Computed values

Within r2SCAN molecular dynamics, a recoil event initiated on the silicon sublattice of hexagonal C1 Si1 in P6_3mc (4H stacking, 192-atom box at 0 K, recoil from one of the crystallographically distinct sites, bound to 4 carbon atoms, knock-on direction tilted about 3° from [000-1] and 68° from aiming at a bonded neighbour, with the C atom 3.1 Å ahead lying 0.2 Å off the recoil line) (remark: not checked against measurements; the damage lies in a narrow window, as a stronger kick left none; from the kinematics of one head-on collision with a free atom) is found to have a minimum incident H ion energy to transfer the threshold displacement energy (any surviving defect) of 306 eV, a minimum incident He ion energy to transfer the threshold displacement energy (any surviving defect) of 93.9 eV, a minimum incident B ion energy to transfer the threshold displacement energy (any surviving defect) of 51.1 eV, a minimum incident F ion energy to transfer the threshold displacement energy (any surviving defect) of 42.6 eV, a minimum incident Ar ion energy to transfer the threshold displacement energy (any surviving defect) of 42.3 eV and a minimum incident As ion energy to transfer the threshold displacement energy (any surviving defect) of 51.7 eV.

A recoiling N atom in Si3N4 (β-Si3N4 structure, on a threefold axis, bonded to 3 Si, 182-atom cell at 0 K, kicked about 3° off [10-10], 6° from pointing at a bonded neighbour, on a line that passes 0.2 Å from the Si atom 1.7 Å ahead) was studied in r2SCAN molecular dynamics (remark: not checked against measurements; from the kinematics of one head-on collision with a free atom), where its minimum incident H ion energy to transfer the threshold displacement energy (any surviving defect) equals 179 eV, its minimum incident He ion energy to transfer the threshold displacement energy (any surviving defect) equals 64.8 eV, its minimum incident B ion energy to transfer the threshold displacement energy (any surviving defect) equals 45.6 eV, its minimum incident F ion energy to transfer the threshold displacement energy (any surviving defect) equals 45.8 eV, its minimum incident Ar ion energy to transfer the threshold displacement energy (any surviving defect) equals 58.3 eV and its minimum incident As ion energy to transfer the threshold displacement energy (any surviving defect) equals 84.4 eV.

Within r2SCAN molecular dynamics, a recoiling S atom in WS2 (2H polytype, bonded to 3 W, 150-atom cell at 0 K, at r2SCAN+rVV10's lattice, kicked along [0.7 0.3 -1 0.48], 31° from pointing at a bonded neighbour, on a line that passes 0.8 Å from the S atom 4.4 Å ahead) (remark: not checked against measurements; from the kinematics of one head-on collision with a free atom) is found to have a minimum incident H ion energy to transfer the threshold displacement energy (any surviving defect) of 455 eV, a minimum incident He ion energy to transfer the threshold displacement energy (any surviving defect) of 136 eV, a minimum incident B ion energy to transfer the threshold displacement energy (any surviving defect) of 71.3 eV, a minimum incident F ion energy to transfer the threshold displacement energy (any surviving defect) of 57.6 eV, a minimum incident Ar ion energy to transfer the threshold displacement energy (any surviving defect) of 54.5 eV and a minimum incident As ion energy to transfer the threshold displacement energy (any surviving defect) of 64.1 eV.

A recoil event initiated on the oxygen sublattice of Ga1 In1 O4 Zn1 (layered, Ga/Zn ordering, b < a < c, PKA with 2 Ga and 2 Zn nearest neighbours, 182 atoms at 0 K, fired in the [1 -0.3 -0.75] direction, 42° from the closest bond, track passing 0.3 Å from the O atom 2.6 Å ahead) was studied in r2SCAN molecular dynamics (remark: this method missed its lab check in oxides; may be off, as a trajectory didn't conserve energy well; may depend on the k-points and the cell's size; from the kinematics of one head-on collision with a free atom), where its minimum incident H ion energy to transfer the threshold displacement energy (any surviving defect) equals 106 eV, its minimum incident He ion energy to transfer the threshold displacement energy (any surviving defect) equals 37.0 eV, its minimum incident B ion energy to transfer the threshold displacement energy (any surviving defect) equals 24.6 eV, its minimum incident F ion energy to transfer the threshold displacement energy (any surviving defect) equals 23.9 eV, its minimum incident Ar ion energy to transfer the threshold displacement energy (any surviving defect) equals 29.0 eV and its minimum incident As ion energy to transfer the threshold displacement energy (any surviving defect) equals 40.9 eV.

A recoil event initiated on the tellurium sublattice of Sb2 Te3 (tetradymite structure, site with 6 Sb neighbours, 140 atoms, T = 0 K, r2SCAN+rVV10 lattice, knock-on along [0.09 0.91 -1 -0.23] at 41° to the closest bond direction, path passing 0.9 Å from the Te atom 4.3 Å ahead) was studied in r2SCAN molecular dynamics (remark: not checked against measurements; from the kinematics of one head-on collision with a free atom), where its minimum incident H ion energy to transfer the threshold displacement energy (any surviving defect) equals 527 eV, its minimum incident He ion energy to transfer the threshold displacement energy (any surviving defect) equals 139 eV, its minimum incident B ion energy to transfer the threshold displacement energy (any surviving defect) equals 56.9 eV, its minimum incident F ion energy to transfer the threshold displacement energy (any surviving defect) equals 36.3 eV, its minimum incident Ar ion energy to transfer the threshold displacement energy (any surviving defect) equals 22.6 eV and its minimum incident As ion energy to transfer the threshold displacement energy (any surviving defect) equals 17.6 eV.

A recoil event initiated on the molybdenum sublattice of Mo1 S2 (polytype 2H, knock-on atom with 6 bonds to S, 150-atom box at 0 K, r2SCAN+rVV10 cell parameters, knock-on direction roughly 3° from [-1010] and 38° away from heading toward a bonded neighbor, S atom 1.9 Å ahead lying 1.5 Å off the launch axis) was studied in r2SCAN molecular dynamics (remark: not checked against measurements; from the kinematics of one head-on collision with a free atom), where its minimum incident H ion energy to transfer the threshold displacement energy (any surviving defect) equals 996 eV, its minimum incident He ion energy to transfer the threshold displacement energy (any surviving defect) equals 267 eV, its minimum incident B ion energy to transfer the threshold displacement energy (any surviving defect) equals 113 eV, its minimum incident F ion energy to transfer the threshold displacement energy (any surviving defect) equals 74.3 eV, its minimum incident Ar ion energy to transfer the threshold displacement energy (any surviving defect) equals 49.4 eV and its minimum incident As ion energy to transfer the threshold displacement energy (any surviving defect) equals 41.6 eV.